Simulation summary

r²SCAN predicts that GaPtTm in #62 has a width of hyperbolic range of 0.00 eV and a mean interband ε2 from 800 to 2500 nm of 38. r²SCAN predicts that Mg6Pt2Ag in P-3m1 has a width of hyperbolic range of 0.00 eV and a mean interband ε2 from 800 to 2500 nm of 30. r²SCAN predicts that AlAu$_2$La in #166 has an interband ε2 (3 eV) of 8.3 and an interband ε2 (5 eV) of 7.0. r²SCAN gives Ag$_3$Y$_3$Ge$_2$Si in #189 an interband ε2 (0.5 eV) of 14, an interband ε2 (0.75 eV) of 13, an interband ε2 (1 eV) of 21, an interband ε2 (1.25 eV) of 24, an interband ε2 (1.5 eV) of 21 and an interband ε2 (2 eV) of 18.